{"formula": "pyrochlore La2Hf2O7", "sg": "Fd-3m", "lab value": "density = 7.84 g/cm³ (pyrochlore)", "xc": "r2SCAN+rVV10", "crystallographic density Dx [g/cc]": 8.00, "signed distance to the hull of all other phases (positive above) [meV per atom]": -72, "cohesive energy (E_coh) [eV per atom]": 7.70}
{"formula": "Tc5Si3", "sg": "I4/mcm", "case": "(001) surface", "xc": "r²SCAN", "surface energy γ [J/m^2]": 2.23}
{"formula": "BaZnCl4", "sg": "Pbcn", "xc": "HSE06", "computed energy gap [eV]": 6.25}
{"formula": "orthorhombic Hg2TeO5", "sg": "Pna2_1", "xc": "HSE06", "computed energy gap [eV]": 1.86}
{"formula": "orthorhombic In3Pt4Sr2", "sg": "Cmce", "xc": "r²SCAN", "total magnetic moment per atom [μB/atom]": 0.00}
{"formula": "tetragonal SnGa3Ni12", "sg": "P4/mmm", "xc": "r²SCAN", "remark": "the magnetic order is undecided", "total magnetic moment per atom [μB/atom]": 0.20}
{"formula": "kesterite-type ZnAg2GeS4", "case": "temperature: 300", "xc": "HSE06", "c-axis lattice thermal conductivity at 300 K from the Boltzmann transport equation with HSE06 [W m⁻¹ K⁻¹]": 1.02}
{"formula": "tetragonal AlHf4P (201) surface", "sg": "P4/mcc", "xc": "r²SCAN", "vacuum work function [eV]": 3.67}
{"formula": "Ca6MgAg2", "sg": "Immm", "xc": "G0W0 from r2SCAN", "G0W0 electron lifetime at 2 eV [fs]": 3.6, "electron λ_inel (2 eV, G₀W₀) [nm]": 0.5, "electron λ_inel (5 eV, G₀W₀) [nm]": 0.1, "G0W0 hole lifetime at 2 eV [fs]": 2.0, "G0W0 hole inelastic mean free path at 2 eV [nm]": 0.8}
{"formula": "rhombohedral NiCo2V", "sg": "R-3m", "xc": "PBEsol", "elastic shear modulus [GPa]": 136, "Young's modulus E [GPa]": 344}
{"formula": "rhombohedral NbLi6CsO6", "sg": "R-3m", "xc": "HSE06", "computed energy gap [eV]": 5.34}
{"formula": "orthorhombic InAsS (001) surface", "sg": "Pnma", "xc": "r2SCAN+rVV10", "ionization energy [eV]": 5.51}
{"formula": "orthorhombic Sc3PS2 (010) surface", "sg": "Immm", "xc": "r²SCAN", "surface energy γ [J/m^2]": 0.73}
{"formula": "cubic BiBa3O", "sg": "Pm-3m", "xc": "r²SCAN", "V/N [Å³ per atom]": 32.3}
{"formula": "tetragonal Li2Cs2As", "sg": "I4/mmm", "xc": "r²SCAN", "optical transmission window width above the lowest-energy plasmon [eV]": 0.39, "hyperbolic bandwidth [eV]": 0.54, "C* (CIE L*C*h)": 14, "L*": 42, "color coordinate a*": 10, "CIELAB b*": -9}
{"formula": "Cu2Ga2Te3Se", "sg": "C2", "xc": "strained cells' levels (r2SCAN, without spin-orbit coupling)", "deformation potential constant E1 for electrons [eV]": 6.7}
{"formula": "RbNaS", "sg": "P4/nmm", "xc": "r2SCAN+rVV10", "maximum M2 (longitudinal acoustic mode) [10⁻¹⁵ s³/kg]": 2.09, "maximum Brillouin figure of merit n⁷p²/(ρv) [10⁻⁹ m² s/kg]": 65.5, "orientation-averaged dn/dp [10⁻³ per GPa]": 5.32, "maximum stress-optic coefficient [per TPa]": 9.00}
{"formula": "rhombohedral Cd4Te3S", "sg": "R3m", "xc": "HSE06", "computed minimum direct energy gap [eV]": 1.06, "crystallographic density Dx [g/cc]": 5.48, "signed distance to the hull of all other phases (positive above) [meV per atom]": 40}
{"formula": "orthorhombic AlTi4N2 (011) surface", "sg": "Cmcm", "xc": "r²SCAN", "surface energy γ [J/m^2]": 2.12}
{"formula": "SrLa2Se4", "sg": "I-42d", "xc": "r2SCAN+rVV10", "V/N [Å³ per atom]": 27.1}
{"formula": "orthorhombic AlTiGe", "sg": "Cmcm", "xc": "isotropic Eliashberg theory in r2SCAN", "Tc (iso. Eliashberg, r2SCAN, incl. any SOC correction) [K]": 0.0}
{"formula": "monoclinic AlAu3Mn (100) surface", "sg": "P2_1/m", "xc": "r²SCAN", "surface energy γ [J/m^2]": 1.04}
{"formula": "monoclinic AgLaSe2", "sg": "P2_1/c", "xc": "r²SCAN", "computed minimum direct energy gap [eV]": 1.42}
{"formula": "tetragonal InCu2BSe4", "sg": "I-4", "xc": "a model fitted to full electron-phonon transport (PBEsol, on bands fitted to HSE06's)", "n-type PF_max (averaged over directions, model fitted to full electron-phonon matrix elements) [μW/(cm K²)]": 13}
{"formula": "ScTi2N2", "sg": "C2/m", "xc": "r²SCAN", "V/N [Å³ per atom]": 12.1}
{"formula": "hexagonal AlTaTi2C2", "sg": "P6_3/mmc", "xc": "r²SCAN", "V/N [Å³ per atom]": 12.9}
{"formula": "tetragonal BeZn3S4", "sg": "I-42m", "case": "temperature: 300", "xc": "r2SCAN+rVV10", "largest principal value of the r2SCAN BTE lattice thermal conductivity tensor at 300 K [W m⁻¹ K⁻¹]": 19.73, "isotopically pure average lattice thermal conductivity at 300 K (r2SCAN, BTE) [W m⁻¹ K⁻¹]": 20.71, "4ph scattering rate Γ_4ph normalised by the total rate for heat-carrying modes at 300 K (BTE with r2SCAN force constants) [%]": 9.4, "κ-weighted median phonon MFP (r2SCAN, BTE, 300 K) [nm]": 266.6, "κ_lat along the a axis at 300 K from the phonon Boltzmann equation in r2SCAN [W m⁻¹ K⁻¹]": 19.32, "κL along b at 300 K (r2SCAN, phonon BTE) [W m⁻¹ K⁻¹]": 19.32}
{"formula": "hexagonal Fe3W2P", "sg": "P6_3/mmc", "xc": "r²SCAN", "enthalpy of formation [eV per atom]": -0.10}
{"formula": "orthorhombic SnZr2Tm", "sg": "Cmcm", "xc": "linear response in r2SCAN", "electron-phonon coupling constant λ (r2SCAN)": 0.20}
{"formula": "Ba2AsCl", "sg": "I41/amd", "case": "(001) surface", "xc": "r²SCAN", "surface energy γ [J/m^2]": 0.37}
{"formula": "tetragonal CoTi4Sb2", "sg": "I4/mcm", "xc": "r2SCAN+rVV10, from the optical spectrum", "Drude plasma frequency [eV]": 1.54}
{"formula": "tetragonal CrTa2 (110) surface", "sg": "I4/mmm", "xc": "r2SCAN+rVV10", "surface energy γ [J/m^2]": 2.95}